Ni6HfSb [P4/mmm] / HSE06 / density of states within about 0.4 eV of the Fermi level: 0.350 states/eV per atom
IrV2Ti [F-43m], Nb substituting for vanadium (Nb_{V}) (next to 4 Ti and 4 V), 1 in every 16 substituted / r2SCAN / lattice constant a: 6.078 Å / mean distance from the doped site to its 8 nearest neighbours: 2.657 Å / change in volume per atom: 0.967 %
AuPdBaGe2 [Cmme] / vdW-DF3-opt2 / density of states within about 0.4 eV of the Fermi level: 0.526 states/eV per atom
Ag6Pt5 [Cm], neutral vacant Pt site (Va_{Pt}) (next to 7 Ag and 5 Pt), 33 atoms per supercell / HSE06 / density of states within about 0.4 eV of the Fermi level: 0.383 states/eV per atom